DFT results

Crystal & Symmetry & System & experiment & Method & Remark & Ionization energy [eV] \\
\hline
TlHClBr (010) surface & Cm, monoclinic & 7.5 Å thin film & - & r2SCAN meta-GGA & - & 6.32 \\
Sc$_2$Se$_3$ & R$\bar{3}$m, rhombohedral & sheet, 3L & - & vdW-DF & - & 6.35 \\
P & P$\bar{3}$m1, trigonal & sheet, 1 monolayer & - & DFT-LDA & - & 6.32 \\
RuSeTe (010) surface & P2$_1$/c, monoclinic & 12.3 Å thin film & - & MGGAC & - & 5.20 \\
TeAsCl & P3m1, trigonal & sheet, 2L & - & HSE06+D3(BJ) & doubtful & 4.06 \\
TiSiO4 & P21/c & (010) surface, 8.8 Å film & - & DFT-LDA & - & 8.01 \\
Ge$_6$SnSe$_8$ & - & neutral Ge monovacancy in a sheet, 30 atoms per supercell & - & DFT (PBEsol) & - & 5.33 \\
CdZnSe2 & R3m & (11-20) surface, 8.3 Å film & - & HSE06 hybrid DFT & - & 6.34 \\
R-Nb2O5 & C2/m & (010) surface, 3.8 Å film & Nb2O5 (phase not stated): ionisation energy = 7.79 eV & HSE03 & - & 7.60 \\
SrS$_2$O$_6$ & R3, rhombohedral & sheet, 2L & - & HSE06+D3 & - & 9.08 \\
TeS$_2$ & C2, monoclinic & sheet, 4L & - & rev-vdW-DF2 & - & 5.48 \\
Na6OTe2 & P-3m1 & (10-10) surface, 11.8 Å film & - & HSE06 hybrid DFT & - & 4.93 \\
Ga$_2$BN$_3$ (100) surface & Imm2, orthorhombic & 5.9 Å thin film & - & HSE12s & - & 6.25 \\
RbTlZn$_2$Sb$_2$ (11$\bar{2}$0) surface & P$\bar{3}$m1, trigonal & 6.8 Å thin film & - & DFT (PBEsol) & - & 3.68 \\
YLuO$_3$ (10$\bar{1}$1) surface & R$\bar{3}$, rhombohedral & 9.3 Å thin film & - & r2SCAN+SOC & - & 4.82 \\
RbAlPH & P63mc & (11-20) surface, 5.9 Å film & - & HSE03 & - & 3.81 \\
BiInSb$_2$Te$_6$ & Pm, monoclinic & sheet, 1 monolayer & - & r2SCAN+D3(BJ) & doubtful & 5.17 \\
α-La$_2$WO$_6$ (010) surface & - & 8.8 Å thin film & - & BLYP & - & 6.16 \\
WTe$_2$ & - & sheet & - & DFT (PBEsol) & - & 4.75 \\
Sn$_2$S$_3$Te & Pmc2$_1$, orthorhombic & sheet, 1 monolayer & - & r2SCAN+D3(BJ) & doubtful & 5.83 \\
PuI$_3$ & Cmcm, orthorhombic & sheet, 1 monolayer & - & LDA+U+SOC & - & 5.82 \\
CuC$_4$NH$_3$I & P$\bar{1}$, triclinic & sheet, 2L & - & r2SCAN+D3(BJ) & - & 4.41 \\
AcPtI & - & neutral Pt monovacancy in a sheet, 24 atoms per supercell & - & HSE06 hybrid DFT & - & 4.44 \\
Sn$_2$PtS$_5$Se & Cm, monoclinic & sheet, 2L & - & DFT (PBEsol) & doubtful & 6.01 \\
Pb$_2$SnSe$_3$ (010) surface & Cmmm, orthorhombic & 9.1 Å thin film & - & HSE06 hybrid DFT & - & 4.36 \\
GaAlBi$_2$ (11$\bar{2}$0) surface & R3m, rhombohedral & 4.5 Å thin film & - & DFT (PBEsol) & - & 4.53 \\
ZnTiO$_3$ (010) surface & Cmc2$_1$, orthorhombic & 13.7 Å thin film & - & r2SCAN meta-GGA & - & 6.45 \\
Mg2Nb2O7 & C2/m & (110) surface, 15.5 Å film & - & HSEsol & - & 8.37 \\
Sn$_3$TeSe$_8$ & R$\bar{3}$m, rhombohedral & sheet, 1 monolayer & - & DFT-LDA & - & 5.82 \\
CsLi$_2$Sb (100) surface & Pmmn, orthorhombic & 4.8 Å thin film & - & r2SCAN meta-GGA & - & 2.74 \\
KFeCl$_4$ (001) surface & P2$_1$/c, monoclinic & 14.6 Å thin film & - & r2SCAN meta-GGA & - & 7.67 \\
Sr$_2$ZnPAs (110) surface & Cmc2$_1$, orthorhombic & 12.2 Å thin film & - & HISS & - & 3.08 \\